Relaxed structures from a DFT study of interstitial H near the interface of ZrO2/SiO2 on Si(001)

They can include metastable forms and reference structures, such as a clean host or a free molecule. Learned potentials proposed many of the starting structures, and made any amorphous part.

A periodic cell (H5O130Si122Zr33, charge -1), relaxed in r2SCAN:
290
Lattice="10.8885 0 0 0 10.8885 0 1.0815 -0.3679 38.1182" pbc="T T T"
O 3.016 8.201 0.012
O 2.857 2.711 0.197
O 8.328 8.109 0.244
Si 4.042 3.832 0.306
Si 9.512 9.222 0.285
Si 1.586 1.718 0.432
Si 2.003 6.982 0.395
Si 4.096 9.35 0.434
Si 7.203 6.971 0.511
Si 7.534 1.77 0.578
Si 9.194 3.562 0.631
Si 2.824 0.026 1.625
Si 0.259 8.095 1.582
Si 8.516 -0.008 1.722
Si 5.688 2.747 1.665
Si 3.045 5.429 1.758
Si 8.304 5.367 1.811
Si 5.638 8.182 1.771
Si 0.108 2.745 1.887
Si 4.277 1.349 2.99
Si 9.784 6.762 3.028
Si 1.539 9.502 3.021
Si 1.573 4.13 3.104
Si 7.052 9.556 3.063
Si 9.791 1.271 3.22
Si 6.931 4.077 3.176
Si 4.353 6.783 3.157
Si 5.639 0.004 4.403
Si 2.939 2.707 4.403
Si 8.409 8.143 4.395
Si 2.921 8.167 4.415
Si 8.354 2.684 4.465
Si 0.22 5.461 4.47
Si 0.265 10.809 4.518
Si 5.654 5.441 4.559
Si 1.614 1.344 5.817
Si 6.984 1.342 5.809
Si 4.257 4.057 5.829
Si 9.739 4.065 5.806
Si 1.572 6.823 5.811
Si 7.064 6.812 5.833
Si 4.296 9.52 5.79
Si 9.74 9.475 5.824
Si 8.365 -0.026 7.143
Si 2.959 -0.007 7.19
Si 0.22 2.701 7.163
Si 5.641 2.708 7.17
Si 2.914 5.448 7.164
Si 8.399 5.426 7.195
Si 0.21 8.137 7.195
Si 5.668 8.166 7.168
Si 9.72 1.337 8.509
Si 1.565 4.092 8.525
Si 7.003 4.061 8.532
Si 4.297 6.786 8.525
Si 1.575 9.506 8.532
Si 7.032 9.524 8.537
Si 4.318 1.358 8.557
Si 9.748 6.785 8.572
Si 5.697 0.004 9.904
Si 11.06 -0.043 9.866
Si 8.351 2.685 9.888
Si 2.957 2.763 9.874
Si 5.651 5.424 9.898
Si 11.101 5.42 9.922
Si 2.954 8.157 9.892
Si 8.371 8.155 9.915
Si 1.562 1.361 11.115
Si 9.684 4.063 11.237
Si 4.355 9.517 11.235
Si 7.029 1.339 11.326
Si 4.32 4.084 11.313
Si 1.587 6.798 11.257
Si 6.991 6.794 11.264
Si 9.709 9.516 11.306
Si 2.969 0.067 12.444
Si 11.06 2.636 12.479
Si 8.338 5.438 12.622
Si 2.966 5.494 12.647
Si 11.111 8.152 12.62
Si 8.331 -0.058 12.737
Si 5.68 2.709 12.703
Si 5.68 8.162 12.671
Si 1.529 4.023 13.757
Si 1.668 9.589 13.788
Si 4.278 1.295 13.977
Si 9.781 1.307 13.976
Si 9.732 6.796 13.977
Si 7.011 4.1 14.084
Si 4.254 6.902 14.09
Si 7.001 9.463 14.196
Si 2.623 2.501 15.117
Si 10.938 5.166 15.121
Si 0.556 0.165 15.207
Si 8.725 2.947 15.25
Si 3.277 8.756 15.267
Si 5.094 10.382 15.285
Si 5.844 5.75 15.365
Si 8.24 7.831 15.505
O 1.567 1.371 15.651
O 9.846 4.065 15.722
O 7.06 6.747 15.81
H 0.843 5.796 16.199
O 3.047 3.317 16.455
O 8.181 2.175 16.583
O 11.195 10.228 16.604
H 5.371 -0.075 16.686
O 2.488 8.637 16.73
O 5.092 5.412 16.769
O 8.911 8.101 16.985
Si 1.283 9.349 17.584
O 6.48 3.575 17.915
Si 2.578 3.377 18.008
O 10.016 5.917 18.019
Si 7.855 2.731 18.074
O 1.059 3.988 18.114
Si 5.305 4.655 18.177
Si 9.777 7.507 18.24
O 11.225 8.232 18.264
O 2.643 1.894 18.616
O 9.224 3.482 18.551
O 3.821 4.198 18.681
Si 10.497 4.511 18.697
O 1.964 10.256 18.731
O 7.426 1.54 19.049
O 5.926 5.586 19.342
Si 2.051 0.751 19.582
O 8.994 7.763 19.657
O 11.436 1.245 19.958
O 6.615 10.122 20.051
Si 7.507 0.576 20.336
O 10.734 4.779 20.259
O 9.1 0.269 20.502
O 2.935 0.574 20.913
Si 6.376 5.225 20.864
Si 10.367 1.035 21.133
O 7.827 4.573 21.108
Si 9.198 8.034 21.256
Zr 5.948 8.846 21.405
O 5.291 4.18 21.5
O 6.364 6.697 21.557
O 10.4 8.978 21.579
O 7.059 1.24 21.728
O 3.252 5.767 21.743
O 10.016 2.434 21.932
Zr 9.721 4.487 21.887
O 4.09 8.248 21.898
O 9.327 6.63 22.112
O 7.865 8.631 22.075
O 2.869 3.149 22.212
Si 3.899 4.378 22.268
O 1.512 7.657 22.267
O 11.006 0.292 22.425
Si 2.998 7.191 22.457
O 5.298 10.353 22.665
Zr 3.176 1.037 22.842
O 11.302 4.826 23.21
Zr 0.663 9.234 23.206
Zr 7.59 6.683 23.399
O 2.554 9.964 23.37
Zr 6.577 0.885 23.644
O 4.892 1.997 23.698
O 1.609 1.813 23.817
O 3.855 4.61 23.919
O 6.467 5.06 23.905
O 8.861 4.904 23.995
Zr 10.427 1.546 24.08
O 8.41 2.023 24.086
O 3.345 7.227 24.122
O 5.876 7.678 24.081
Zr 1.852 3.835 24.243
Zr 4.408 9.241 24.257
Zr 10.429 6.045 24.832
O 11.463 7.858 24.796
O 10.641 10.611 24.848
O 8.732 7.498 24.859
O 6.235 10.171 24.983
Zr 7.515 3.656 25.133
Zr 5.026 5.974 25.077
O 3.719 0.326 25.182
O 10.991 3.106 25.346
O 1.387 5.489 25.56
O 6.589 1.707 25.652
Zr 4.541 2.24 25.864
O 2.709 3.041 25.998
O 5.593 4.051 26.019
Zr 2.141 7.317 26.158
O 3.731 8.764 26.16
O 6.698 6.308 26.415
O 3.77 6.035 26.64
O 8.578 9.805 26.613
O 9.771 6.013 26.696
Zr 6.776 -0.213 26.896
Zr 8.289 7.636 26.885
Zr 10.505 10.412 26.937
O 1.478 0.796 27.003
O 7.996 3.783 27.035
O 1.31 9.141 27.03
O 9.922 1.478 27.141
Zr 3.036 10.476 27.062
Zr 0.939 2.746 27.28
O 4.719 0.896 27.472
O 6.488 8.839 27.711
Zr 6.492 4.945 28.009
O 9.995 8.005 28.08
O 1.87 6.853 28.201
O 7.279 1.162 28.313
O 10.389 3.96 28.336
O 4.914 3.661 28.526
O 2.252 3.77 28.459
Zr 8.896 2.511 28.55
Zr 3.36 5.471 28.668
O 8.018 6.231 28.661
Zr 9.954 5.911 28.875
O 5.215 6.412 29.017
O 2.856 9.663 29.043
O 10.606 10.368 29.011
Zr 0.86 8.549 29.15
Zr 5.612 1.893 29.371
O 0.85 1.913 29.499
O 7.29 3.502 29.559
Zr 5.806 8.35 29.601
O 5.441 10.555 29.791
O 3.72 1.527 30.039
O 10.996 7.006 30.249
Zr 2.325 2.971 30.408
O 9.207 1.885 30.454
O 2.956 5.016 30.539
O 7.475 8.25 30.512
Zr 3.648 10.383 30.72
Zr 10.866 0.533 30.763
O 9.529 4.704 30.954
O 0.908 9.468 31.026
O 4.603 8.634 31.215
O 5.815 2.527 31.43
Zr 7.895 3.296 31.591
O 1.904 0.97 31.773
O 1.03 3.752 31.843
O 2.447 7.279 31.757
Si 7.792 8.468 32.09
Si 10.569 4.564 32.174
O 3.466 3.398 32.313
O 7.045 4.966 32.281
Zr 11.267 7.933 32.305
O 9.283 7.983 32.347
O 7.526 10.028 32.42
O 9.927 0.205 32.528
Si 4.792 2.601 32.705
Zr 2.515 5.293 32.663
O 11.241 5.876 32.843
O 7.805 1.766 32.851
O 6.683 7.626 32.942
O 3.002 9.856 32.899
O 4.22 1.086 33.015
Si 8.425 0.303 33.111
O 4.754 6.062 33.111
Si 2.668 0.527 33.158
Zr 3.763 7.934 33.2
O 9.772 3.655 33.3
Si 6.4 6.041 33.278
H 2.293 6.902 33.752
O 5.431 3.273 34.049
O 11.308 8.713 34.15
O 1.874 0.84 34.494
O 8.249 0.069 34.727
O 2.603 4.996 34.685
O 7.201 5.855 34.704
Si 9.988 3.458 34.945
O 3.616 7.557 35.226
O 11.507 2.918 35.318
O 9.333 7.448 35.438
O 8.81 2.499 35.469
O 9.625 4.906 35.55
Si 1.952 1.98 35.648
O 3.515 2.463 35.573
Si 5.121 2.779 35.577
Si 2.56 6.344 35.61
Si 10.859 8.06 35.55
Si 8.492 6.078 35.666
Si 7.827 1.236 35.755
O 6.218 1.567 35.755
O 1.024 6.879 35.865
O 5.439 3.788 36.83
O 10.914 9.126 36.819
O 1.844 1.271 37.114
O 2.868 5.792 37.141
O 7.849 6.039 37.166
O 8.189 0.753 37.252
H 5.82 9.541 37.335
H 10.784 3.624 37.435

A periodic cell (H5O130Si122Zr33, charge +1), relaxed in r2SCAN:
290
Lattice="10.8885 0 0 0 10.8885 0 1.0815 -0.3679 38.1182" pbc="T T T"
O 2.854 2.737 0.14
O 8.321 8.107 0.196
Si 4.038 3.857 0.311
Si 9.446 9.281 0.3
Si 4.098 9.384 0.443
Si 1.604 1.732 0.454
Si 7.199 6.975 0.523
Si 1.996 7.058 0.455
Si 7.509 1.795 0.602
Si 9.179 3.575 0.636
Si 2.832 0.052 1.645
Si 0.23 8.165 1.587
Si 5.673 2.782 1.679
Si 8.476 0.022 1.756
Si 8.309 5.388 1.82
Si 3.035 5.458 1.758
Si 5.633 8.199 1.768
Si 0.105 2.766 1.878
Si 4.272 1.382 3.008
Si 9.778 6.798 3.031
Si 1.53 9.541 3.036
Si 1.56 4.157 3.104
Si 7.028 9.574 3.082
Si 9.787 1.298 3.225
Si 6.928 4.107 3.184
Si 4.347 6.808 3.16
Si 5.628 0.032 4.418
Si 2.929 2.741 4.409
Si 2.914 8.193 4.417
Si 8.4 8.169 4.404
Si 0.258 -0.044 4.53
Si 8.351 2.711 4.468
Si 0.214 5.495 4.47
Si 5.649 5.469 4.564
Si 1.608 1.378 5.824
Si 6.983 1.368 5.812
Si 4.252 4.085 5.832
Si 9.733 4.096 5.806
Si 1.569 6.85 5.813
Si 7.057 6.839 5.839
Si 4.284 9.547 5.797
Si 9.734 9.502 5.827
Si 8.363 0.002 7.146
Si 2.952 0.022 7.194
Si 0.214 2.734 7.165
Si 5.638 2.734 7.169
Si 2.911 5.476 7.165
Si 8.394 5.454 7.196
Si 0.206 8.164 7.195
Si 5.662 8.195 7.171
Si 9.717 1.366 8.509
Si 1.563 4.121 8.525
Si 7 4.087 8.531
Si 4.294 6.813 8.525
Si 1.57 9.533 8.533
Si 7.029 9.552 8.537
Si 4.316 1.384 8.556
Si 9.746 6.812 8.57
Si 5.696 0.03 9.902
Si 11.057 -0.016 9.863
Si 8.348 2.712 9.885
Si 2.957 2.789 9.869
Si 11.1 5.448 9.919
Si 5.65 5.451 9.895
Si 2.951 8.184 9.89
Si 8.369 8.182 9.911
Si 1.563 1.385 11.107
Si 9.685 4.089 11.23
Si 4.355 9.54 11.231
Si 7.029 1.364 11.322
Si 4.319 4.109 11.307
Si 1.586 6.825 11.253
Si 6.991 6.821 11.257
Si 9.706 9.542 11.303
Si 2.97 0.091 12.435
Si 11.062 2.661 12.467
Si 2.966 5.518 12.639
Si 8.342 5.467 12.611
Si 11.111 8.18 12.615
Si 8.331 -0.032 12.734
Si 5.68 2.733 12.694
Si 5.682 8.187 12.665
Si 1.53 4.045 13.746
Si 1.671 9.614 13.78
Si 4.282 1.314 13.967
Si 9.787 1.332 13.966
Si 9.735 6.822 13.97
Si 7.016 4.126 14.066
Si 4.256 6.921 14.08
Si 7.001 9.489 14.192
Si 2.627 2.52 15.099
Si 10.943 5.19 15.11
Si 0.562 0.192 15.199
Si 8.734 2.978 15.227
Si 5.853 5.771 15.347
Si 3.28 8.772 15.252
Si 5.092 10.403 15.281
Si 8.239 7.854 15.494
O 1.571 1.397 15.657
O 9.851 4.092 15.726
O 7.061 6.771 15.809
H 0.848 5.819 16.189
O 3.067 3.341 16.435
O 8.18 2.207 16.561
O 11.198 10.248 16.597
H 5.365 -0.053 16.682
O 2.484 8.636 16.716
O 5.111 5.416 16.757
O 8.906 8.116 16.985
Si 1.283 9.356 17.559
Si 2.595 3.394 17.979
O 6.484 3.575 17.954
O 10.026 5.929 18.015
Si 7.868 2.742 18.052
O 1.072 3.991 18.101
Si 5.309 4.665 18.161
Si 9.782 7.52 18.221
O 11.222 8.255 18.268
O 2.674 1.908 18.591
O 9.233 3.491 18.554
O 3.826 4.217 18.676
Si 10.51 4.516 18.662
O 1.976 10.258 18.714
O 7.471 1.531 19.022
O 5.925 5.603 19.337
Si 2.07 0.761 19.53
O 9 7.751 19.659
O 0.571 1.268 19.924
O 6.655 10.114 20.023
O 10.749 4.776 20.238
Si 7.543 0.573 20.3
O 9.13 0.253 20.503
Si 6.375 5.211 20.842
O 2.949 0.577 20.878
Si 10.404 1.03 21.096
O 7.831 4.58 21.121
Si 9.2 8.015 21.248
Zr 5.972 8.823 21.334
O 5.303 4.154 21.486
O 6.347 6.671 21.57
O 10.38 8.977 21.602
O 7.082 1.234 21.697
O 3.268 5.757 21.736
Zr 9.737 4.48 21.84
O 10.037 2.415 21.927
O 4.128 8.241 21.981
O 9.344 6.618 22.122
O 7.853 8.598 22.065
O 2.862 3.146 22.197
Si 3.91 4.359 22.243
O 1.533 7.66 22.24
O 11.079 0.295 22.384
Si 3.009 7.171 22.457
O 5.345 10.316 22.626
Zr 3.164 1.024 22.788
O 11.309 4.818 23.2
Zr 0.68 9.226 23.176
Zr 7.588 6.637 23.372
O 2.574 9.961 23.361
Zr 6.591 0.864 23.589
O 4.896 1.962 23.665
O 1.63 1.812 23.824
O 3.875 4.577 23.906
O 6.475 5.011 23.922
Zr 10.442 1.546 24.012
O 8.866 4.874 23.997
O 8.422 2.004 24.078
O 3.334 7.187 24.128
O 5.887 7.616 24.126
Zr 1.866 3.832 24.213
Zr 4.435 9.198 24.201
Zr 10.427 6.021 24.808
O 11.456 7.841 24.768
O 10.638 10.615 24.822
O 8.722 7.457 24.857
O 6.253 10.144 24.949
Zr 7.536 3.624 25.129
Zr 5.04 5.935 25.071
O 3.734 0.308 25.182
O 10.989 3.095 25.326
O 6.596 1.677 25.632
O 1.381 5.472 25.556
Zr 4.544 2.208 25.809
O 2.719 3.038 25.994
O 5.603 4.016 26.059
Zr 2.13 7.321 26.106
O 3.726 8.745 26.128
O 6.7 6.277 26.449
O 3.756 6.013 26.622
O 8.606 9.767 26.616
O 9.777 5.996 26.699
Zr 6.809 -0.223 26.836
Zr 8.301 7.589 26.866
Zr 10.526 10.418 26.889
O 1.485 0.792 26.998
O 8.007 3.744 27.048
O 1.295 9.132 26.998
Zr 3.051 10.463 27.014
O 9.938 1.468 27.141
Zr 0.937 2.742 27.215
O 4.728 0.891 27.47
O 6.482 8.839 27.69
Zr 6.511 4.906 28.017
O 9.989 7.953 28.128
O 1.869 6.848 28.175
O 7.282 1.119 28.321
O 10.404 3.928 28.337
Zr 8.905 2.482 28.543
O 2.243 3.764 28.46
O 4.901 3.666 28.607
Zr 3.368 5.468 28.57
O 8.031 6.182 28.687
Zr 9.97 5.882 28.877
O 5.196 6.396 28.988
O 2.83 9.639 29.005
O 10.622 10.338 29.022
Zr 0.85 8.522 29.121
Zr 5.614 1.857 29.351
O 0.876 1.871 29.532
Zr 5.775 8.335 29.53
O 7.303 3.452 29.567
O 5.403 10.492 29.84
O 3.714 1.489 30.034
Zr 2.334 2.937 30.342
O 11.05 6.979 30.287
O 9.245 1.857 30.463
O 2.856 5.169 30.518
O 7.377 8.208 30.561
Zr 3.577 10.35 30.684
Zr 10.873 0.477 30.759
O 9.559 4.656 30.948
O 4.44 8.48 31.109
O 0.984 9.384 31.051
O 5.855 2.469 31.43
Zr 7.927 3.239 31.575
O 1.942 0.895 31.794
O 1.086 3.712 31.849
Si 7.681 8.405 32.134
O 3.545 3.425 32.218
Si 10.603 4.521 32.16
O 7.041 4.936 32.255
Zr 11.141 7.927 32.331
O 9.145 7.85 32.413
O 9.852 0.018 32.453
Zr 2.576 5.256 32.487
O 2.428 7.268 32.469
O 7.413 9.947 32.528
Si 4.844 2.613 32.699
O 7.841 1.709 32.839
O 11.276 5.844 32.802
O 3.193 9.868 32.92
O 6.478 7.578 32.957
Si 8.393 0.226 33.123
O 4.239 1.156 33.107
Si 2.732 0.511 33.181
O 4.695 5.937 33.177
Zr 4.11 8.019 33.162
O 9.819 3.61 33.291
Si 6.358 5.922 33.299
O 5.446 3.334 34.038
O 11.17 8.748 34.144
O 1.89 0.813 34.498
O 8.27 0.051 34.747
O 2.362 5.213 34.71
O 7.18 5.822 34.703
Si 10.011 3.464 34.942
O 3.409 7.609 35.027
H 1.761 4.522 35.054
O 11.614 3.018 35.28
O 9.225 7.481 35.432
O 8.883 2.467 35.466
O 3.502 2.555 35.519
O 9.637 4.93 35.494
Si 5.143 2.81 35.572
Si 10.7 8.185 35.577
O 6.243 1.598 35.702
Si 1.99 1.943 35.659
Si 8.466 6.068 35.683
Si 2.414 6.561 35.733
Si 7.848 1.234 35.766
O 11.782 7.027 35.949
O 5.443 3.816 36.816
O 10.767 9.261 36.813
O 1.875 1.251 37.106
O 2.818 5.908 37.147
O 7.846 5.999 37.176
O 8.167 0.774 37.266
H 5.814 9.581 37.338
H 10.734 3.615 37.415
O 4.092 7.879 38.082

A periodic cell (H5O130Si122Zr33, charge +1), relaxed in r2SCAN:
290
Lattice="10.8885 0 0 0 10.8885 0 1.0815 -0.3679 38.1182" pbc="T T T"
O 2.878 2.714 0.139
O 8.372 8.122 0.21
Si 4.056 3.841 0.308
Si 9.526 9.267 0.316
Si 2.042 7.042 0.4
Si 4.136 9.382 0.439
Si 1.616 1.722 0.451
Si 7.542 1.794 0.597
Si 9.215 3.574 0.636
Si 7.257 6.986 0.557
Si 2.857 0.043 1.639
Si 0.288 8.135 1.587
Si 8.522 0.02 1.743
Si 5.704 2.776 1.676
Si 3.06 5.453 1.742
Si 8.352 5.383 1.837
Si 5.667 8.202 1.774
Si 0.134 2.763 1.886
Si 4.301 1.374 3.002
Si 9.824 6.788 3.041
Si 1.569 9.528 3.036
Si 1.593 4.156 3.102
Si 7.07 9.576 3.078
Si 9.815 1.294 3.227
Si 6.956 4.101 3.185
Si 4.375 6.8 3.151
Si 5.661 0.027 4.414
Si 2.959 2.735 4.405
Si 2.949 8.184 4.418
Si 8.435 8.165 4.401
Si 8.377 2.704 4.471
Si 0.251 5.485 4.48
Si 0.286 10.833 4.524
Si 5.674 5.464 4.561
Si 1.635 1.37 5.819
Si 7.009 1.363 5.814
Si 4.28 4.079 5.831
Si 9.761 4.088 5.808
Si 1.601 6.845 5.818
Si 7.086 6.835 5.834
Si 4.317 9.541 5.795
Si 9.764 9.497 5.829
Si 8.389 -0.004 7.146
Si 2.979 0.015 7.19
Si 0.241 2.725 7.165
Si 5.663 2.73 7.17
Si 8.419 5.448 7.194
Si 2.94 5.469 7.168
Si 0.234 8.158 7.196
Si 5.691 8.189 7.17
Si 9.742 1.36 8.51
Si 1.587 4.114 8.524
Si 7.024 4.083 8.531
Si 4.321 6.808 8.526
Si 1.595 9.529 8.532
Si 7.054 9.546 8.537
Si 4.339 1.379 8.555
Si 9.769 6.807 8.569
Si 5.717 0.024 9.901
Si 11.08 -0.022 9.865
Si 8.37 2.706 9.885
Si 2.978 2.783 9.87
Si 5.673 5.444 9.897
Si 11.121 5.442 9.917
Si 2.974 8.178 9.89
Si 8.392 8.177 9.912
Si 1.583 1.381 11.109
Si 9.704 4.085 11.23
Si 4.375 9.537 11.231
Si 7.048 1.359 11.322
Si 4.339 4.103 11.308
Si 1.605 6.82 11.252
Si 7.012 6.817 11.258
Si 9.727 9.537 11.304
Si 2.989 0.086 12.438
Si 11.078 2.656 12.468
Si 2.983 5.512 12.639
Si 8.361 5.463 12.612
Si 11.129 8.172 12.616
Si 8.348 -0.039 12.733
Si 5.698 2.727 12.696
Si 5.699 8.182 12.665
Si 1.545 4.041 13.748
Si 1.687 9.608 13.78
Si 4.298 1.311 13.973
Si 9.801 1.328 13.966
Si 9.751 6.817 13.975
Si 7.032 4.123 14.065
Si 4.27 6.918 14.08
Si 7.014 9.484 14.192
Si 2.637 2.514 15.101
Si 10.957 5.184 15.114
Si 0.574 0.185 15.196
Si 8.747 2.975 15.227
Si 5.865 5.767 15.346
Si 3.292 8.767 15.256
Si 5.107 10.397 15.284
Si 8.248 7.85 15.495
O 1.585 1.387 15.658
O 9.865 4.085 15.731
O 7.073 6.764 15.813
H 0.861 5.81 16.196
O 3.063 3.339 16.44
O 8.184 2.206 16.56
O 11.203 10.239 16.593
H 5.382 -0.061 16.686
O 2.493 8.632 16.72
O 5.117 5.41 16.755
O 8.91 8.118 16.988
Si 1.287 9.35 17.557
Si 2.589 3.393 17.982
O 6.478 3.565 17.958
O 10.022 5.928 18.018
Si 7.865 2.736 18.05
O 1.067 3.991 18.111
Si 5.306 4.659 18.16
Si 9.783 7.52 18.224
O 11.225 8.25 18.271
O 2.664 1.909 18.598
O 9.225 3.491 18.559
O 3.821 4.217 18.677
Si 10.502 4.515 18.666
O 1.972 10.256 18.715
O 7.472 1.52 19.016
O 5.917 5.595 19.34
Si 2.056 0.759 19.531
O 8.999 7.753 19.661
O 11.443 1.262 19.922
O 6.639 10.112 20.024
O 10.732 4.776 20.245
Si 7.529 0.57 20.3
O 9.114 0.249 20.518
Si 6.35 5.206 20.849
O 2.93 0.577 20.882
Si 10.391 1.029 21.099
O 7.806 4.577 21.137
Si 9.18 8.014 21.253
Zr 5.947 8.822 21.331
O 5.274 4.151 21.492
O 6.317 6.668 21.574
O 10.351 8.981 21.622
O 7.059 1.238 21.691
O 3.243 5.755 21.747
Zr 9.715 4.482 21.843
O 10.022 2.415 21.93
O 4.103 8.24 21.995
O 9.32 6.618 22.127
O 7.825 8.593 22.061
O 2.828 3.147 22.201
Si 3.882 4.356 22.251
O 1.508 7.659 22.251
O 11.075 0.3 22.387
Si 2.984 7.17 22.467
O 5.326 10.313 22.622
Zr 3.131 1.026 22.791
O 11.282 4.823 23.209
Zr 0.657 9.228 23.188
Zr 7.558 6.636 23.375
O 2.552 9.961 23.368
Zr 6.563 0.869 23.581
O 4.866 1.963 23.658
O 1.605 1.816 23.839
O 3.848 4.569 23.916
O 6.445 5.014 23.929
Zr 10.417 1.551 24.014
O 8.839 4.88 24.004
O 8.396 2.009 24.076
O 3.308 7.181 24.139
O 5.86 7.617 24.133
Zr 1.835 3.835 24.224
Zr 4.414 9.199 24.201
Zr 10.401 6.029 24.813
O 11.435 7.844 24.781
O 10.604 10.618 24.823
O 8.694 7.463 24.858
O 6.229 10.15 24.944
Zr 7.51 3.629 25.127
Zr 5.003 5.938 25.082
O 3.711 0.316 25.183
O 10.957 3.097 25.333
O 6.565 1.684 25.628
O 1.353 5.474 25.568
Zr 4.512 2.22 25.801
O 2.687 3.042 26.007
O 5.578 4.022 26.062
Zr 2.11 7.317 26.124
O 3.695 8.753 26.128
O 6.666 6.291 26.449
O 8.575 9.769 26.623
O 3.737 6.017 26.65
O 9.746 6.007 26.703
Zr 6.783 -0.21 26.829
Zr 8.272 7.593 26.864
Zr 10.497 10.424 26.89
O 1.448 0.796 26.989
O 7.975 3.759 27.048
O 1.265 9.136 27.006
Zr 3.019 10.473 27.008
O 9.899 1.472 27.144
Zr 0.907 2.749 27.226
O 4.69 0.912 27.471
O 6.431 8.856 27.679
Zr 6.466 4.92 28.008
O 9.958 7.957 28.139
O 1.847 6.861 28.195
O 7.243 1.13 28.317
O 10.366 3.938 28.338
Zr 8.866 2.495 28.533
O 2.203 3.784 28.471
O 4.856 3.687 28.598
Zr 3.335 5.481 28.631
O 7.992 6.192 28.683
Zr 9.93 5.89 28.883
O 5.178 6.411 29.01
O 2.801 9.658 29.005
O 10.587 10.345 29.024
Zr 11.706 8.527 29.123
Zr 5.566 1.881 29.334
O 0.84 1.879 29.512
Zr 5.753 8.352 29.522
O 7.243 3.444 29.555
O 5.375 10.517 29.842
O 3.672 1.511 30.035
Zr 2.289 2.955 30.349
O 11.026 6.978 30.297
O 9.204 1.878 30.462
O 7.389 8.272 30.517
O 2.847 5.134 30.563
Zr 10.837 0.496 30.75
Zr 3.556 10.371 30.674
O 9.456 4.675 30.92
O 4.418 8.488 31.103
O 0.952 9.394 31.051
O 5.766 2.549 31.43
Zr 7.855 3.218 31.559
O 1.891 0.907 31.797
O 0.937 3.705 31.799
Si 10.464 4.52 32.149
Si 7.681 8.454 32.089
O 3.424 3.424 32.291
O 7.088 4.964 32.267
Zr 11.126 7.953 32.333
O 9.813 0.042 32.444
O 9.133 7.895 32.405
O 2.401 7.22 32.483
O 7.376 9.97 32.527
Zr 2.311 5.185 32.57
Si 4.76 2.63 32.709
O 7.761 1.702 32.82
O 11.145 5.838 32.811
O 6.5 7.585 32.901
O 3.139 9.866 32.898
Si 8.359 0.243 33.125
O 4.204 1.138 33.065
Si 2.687 0.517 33.178
Zr 4.036 8.064 33.164
O 9.72 3.615 33.296
Si 6.577 5.986 33.347
O 4.893 5.929 33.45
O 5.389 3.324 34.053
H 4.452 5.395 34.144
O 11.215 8.782 34.133
O 1.887 0.772 34.518
O 2.651 5.248 34.557
O 8.266 0.077 34.746
O 7.356 5.871 34.73
Si 9.995 3.441 34.95
O 3.47 7.665 35.026
O 11.527 2.891 35.258
O 3.479 2.51 35.528
O 8.785 2.527 35.467
O 9.738 4.92 35.533
O 9.339 7.495 35.476
Si 5.104 2.769 35.587
Si 2.509 6.473 35.632
Si 10.827 8.171 35.575
O 6.204 1.559 35.704
Si 1.948 1.935 35.662
Si 8.614 6.079 35.748
Si 7.82 1.247 35.773
O 11.876 6.963 35.82
O 5.44 3.798 36.805
O 10.924 9.21 36.834
O 1.863 1.249 37.121
O 2.897 5.895 37.09
O 7.931 5.996 37.207
O 8.173 0.782 37.263
H 5.861 9.587 37.342
H 10.785 3.615 37.421
O 4.143 7.871 38.066
